Simulation summary

With r2SCAN, we obtain for Mg2TiRh5B2 (space group P4/mbm) a resistivity ρ_a at room temperature of 21 μΩ-cm and a ρ (I ∥ c) at room temperature of 9.0 μΩ-cm.